| Crystal | Symmetry | Case | Method | Result |
|---|---|---|---|---|
| Nb3LiO8 | #63 | Pb-on-Li substitution (Pb_Li), site fraction 1/4 | DFT-PBEsol | substitutional energy 2.31 eV |
| Nb2Ti | #139 | (100) facet, t_film = 11.4 Å | optB88-vdW | work function Φ 3.17 eV |
| VWO4 | #31 | (100) facet, t_film = 5.6 Å | r2SCAN+rVV10 | calculated band gap E_g 0.42 eV |
| Ca2N2I | C2/c | (010) surface, 6.1 Å film | DFT-r2SCAN | DOS near E_F (about ±0.2 eV) 0.299 states/eV per atom |